DFT results

acetic acid adsorbed on Mo(110), with half a layer of O in threefold hollows (2×1), molecular adsorption, coverage 0.89 nm⁻² by rev-vdW-DF2 => shortest O(adsorbate)-Mo(surface) bond length 2.18 Å